Calculated properties

* Cs$_2$Pb$_2$BrCl$_5$ (Cm): GGA-PBEsol atomic volume 33.8 Å³/atom